Calculated properties

Q: What does r²SCAN give for tetragonal AuAlSe$_2$ (I$\bar{4}$2d, No. 122) (remark: doubtful)?
A: The mean clamped-ion dielectric constant is 8.404 and the static refractive index n(0) averaged over directions is 2.899.